Simulation summary

Task: estimate the PBEsol on HSE06 geometries result for the Ge–Cl complex (GeAl–ClO) in α-alumina (charge +1, spin 1/2, about C1 symmetry, nucleus: O with 3 Al at 1.86 to 1.98 Å and 1 Ge at 1.95 Å, 1.95 Å from the atom with the most spin) (remark: this charge is never the stable one; the sign means little, as η is near 1).
Answer: ¹⁷O NQCC 2.49 MHz

Q: What does r²SCAN on HSE06 geometries give for a Pb-on-Zr substitution (PbZr) in m-zirconia (charge +1, spin 1/2, about C1 symmetry, nucleus: O with 2 Zr at 2.08 to 2.13 Å, 1 O at 2.31 Å and 1 Pb at 2.49 Å, with the most spin)?
A: The ¹⁷O NQCC is -9.34 MHz and the local spin population from Voronoi analysis is 0.502 electrons.

Q: What does r²SCAN on HSE06 geometries give for a vanadium-on-Hf substitution in baddeleyite-type hafnium oxide (charge +2, spin 1/2, about C1 symmetry, nucleus: O with 3 Hf at 2.05 to 2.14 Å, 2.55 Å from the atom with the most spin) (remark: a lower, rearranged state exists)?
A: The ¹⁷O NQCC is -1.58 MHz and the local spin population from Voronoi analysis is 0.139 electrons.

Task: estimate the DD-PBE0 on HSE06 geometries result for Mg on Hf's site next to W on Hf's site in HfZrO4 (Pc) (polar orthorhombic phase, Hf and Zr in alternate (001) planes, charge -1, spin 1/2, about C1 symmetry, nucleus: O with 2 Zr at 2.13 to 2.22 Å, 1 W at 2.15 Å and 1 Mg at 2.16 Å, 2.15 Å from the atom with the most spin) (remark: the sign means little, as η is near 1).
Answer: ¹⁷O NQCC -1.67 MHz